ωB97X-D3(BJ) gives gaseous SF3Cl⁻ (doublet, anion of: chlorotrifluorosulfur) a largest F–S–F bond angle of 165 °.